Simulation summary

Calculations on the band of the O-H stretch of weakly hydrogen-bonded OH bonded to Si (one mode per cell) at the reacting site after the step O-HfCl3* + MeNH2 → O-HfCl2(NHMe)* + HCl (earlier: HfCl4 binds at O-H and loses Cl as HCl) on α-cristobalite SiO2(101) with 4.9 single silanols per nm² (1.6 nm² cell) with r2SCAN+rVV10 (remark: not checked against measurements; the product may have lower forms) yield an integrated IR absorption intensity per cell, polarised along the surface normal of 77 km/mol. Calculations on the band of the C-C stretch of CH3 bonded to C (the highest in wavenumber of 3 such; 3 modes per cell) at the reacting site after the step Si-H* + Hf(NEt2)4 → Si-Hf(NEt2)3* + HNEt2 on hydrogen-terminated silicon (100)-(2×1) with one hydrogen atom at each end of every dimer (computational cell 1.2 nm² in area) with PBEsol (remark: not checked against measurements; the product may have lower forms) yield an integrated IR absorption intensity per cell, polarised along the surface normal of 1.4 km/mol. Calculations on the band of the O-H stretch of OH bonded to Ga (one mode per cell) at the reacting site before the step O-H* + MoO2Cl2 → O-MoO2Cl* + HCl on InGaZnO<sub>4</sub> (amorphous, surface OH: 6.9 nm⁻²) (computational cell 1.2 nm² in area) with rev-vdW-DF2 (remark: not checked against measurements; one small patch, and a learned potential made the glass) yield an integrated IR absorption intensity per cell, polarised along the surface normal of 3.6 km/mol. With rev-vdW-DF2, we obtain for the band of the scissor of NH2 bonded to Hf and Si (one mode per cell) at the reacting site before the step N-Hf(NH2)(NMe2)2* + NH3 → N-Hf(NH2)2(NMe2)* + HNMe2 (earlier: Hf(NMe2)4 binds at N-H and loses NMe2 as HNMe2, then NH3 replaces the grafted group's NMe2 with NH2, releasing HNMe2) on (0001) surface of β-Si<sub>3</sub>N<sub>4</sub> bearing 6.0 NH<sub>2</sub> and 6.0 NH per square nanometer (computational cell 1.5 nm² in area) (remark: not checked against measurements) an integrated IR absorption intensity per cell, polarised along the surface normal of 3.7 km/mol. With r2SCAN+rVV10, we obtain for the band of the twist of CH2 bonded to C and three Mo (mixed with the antisymmetric deformation of CH3 bonded to C; rock of CH3 bonded to C; one mode per cell) at the reacting site after the step ZnEt2 → ZnEt* + Et* on clean Mo(110) (computational cell 1.1 nm² in area) (remark: not checked against measurements; the product may have lower forms) an integrated IR absorption intensity per cell, polarised along the surface normal of 0.0 km/mol. Calculations on the band of the Hf-O stretch of O bonded to Hf and Mo (mixed with the skeletal bend at Mo bonded to four F and three O; symmetric Mo-F stretch of F bonded to Hf and Mo; one mode per cell) at the reacting site after the step O-MoF5* + H2O → O-MoF4(OH)* + HF (earlier: MoF6 binds at O-H and loses F as HF) on hydroxyl-terminated monoclinic HfO<sub>2</sub>(-111) with 2.3 terminal and 2.3 bridged OH per nm² (computational cell 1.3 nm² in area) with rev-vdW-DF2 (remark: not checked against measurements; other bonds also changed, which the equation doesn't show; the product may have lower forms; less sure, as it couples to atoms that were held) yield an integrated IR absorption intensity per cell, polarised along the surface normal of 26 km/mol. With PBEsol, we obtain for the band of the antisymmetric Ru-O stretch of O bonded to four Ru (the higher in wavenumber of 2 such; one mode per cell) at the reacting site after the step RuCp2 → Ru(C5H5)* + C5H5* on Ru(0001) covered by a quarter monolayer of hcp-hollow O in a (2×2) structure (computational cell 1.0 nm² in area) (remark: not checked against measurements; the product may have lower forms) an integrated IR absorption intensity per cell, polarised along the surface normal of 0.2 km/mol.